DFT results

Q: What does HSE06 give for Ga6Cs3Ge7As4 in F-43m?
A: The computed band gap is 0.00 eV.